Calculated properties

formula & symmetry & system & theory & calculated lowest direct band-gap energy E$_{dir}$ [eV] \\
\hline
alpha-GeTe & R3m & +1.6% biaxial strain in the (11-20) plane, other dimensions held & HSE06@PBE & 0.911 \\